Task: estimate the r²SCAN ΔSCF on r²SCAN+rVV10 geometries result for a surface Ru atom (bonded to 9 Ru, and to C and O of the adsorbate; 0.1 Å above the adsorbate-free surface's top heavy atom) beside intact adsorbed butanal on bare Ru(0001) (coverage 0.99 per nm²) (remark: its lab check passed, but had no case like this).
Answer: Ru 3d5/2 core-level binding energy relative to E_F (calibrated against one experimental peak) 279.77 eV, Ru 3d5/2 binding energy shift relative to the substrate peak -0.22 eV, Ru 3d5/2 XPS shift due to initial-state effects, measured from the substrate's own peak -0.17 eV and core-hole screening contribution to the Ru 3d5/2 BE shift relative to the substrate signal -0.05 eV

Q: What does r²SCAN ΔSCF on r²SCAN+rVV10 geometries give for a surface Ru atom (bonded to 6 Al and 4 Ru, and to Cl of the adsorbate; level with the adsorbate-free surface's top heavy atom; one of 3 alike) beside reacted SnCl4 (split into Cl2Sn (on Ru) and 2 × Cl (on Al and Ru)) on clean RuAl(110) (at a coverage of 1.00/nm²) (remark: its lab check passed, but had no case like this; its calibration, in a metal, may not carry over; other products may be lower)?
A: The Ru 3d5/2 core-level binding energy relative to E_F (calibrated against one experimental peak) is 278.64 eV.